First-principles data

monoclinic intermetallic Ta3W2 (space group C2/m)
functional: r2SCAN
cell volume per atom: 17.0 Å³ per atom

monoclinic CaCuO2 (calcium copper oxide) (space group P21/m), P = 2 GPa
functional: HSE06
cell volume per atom: 12.3 Å³ per atom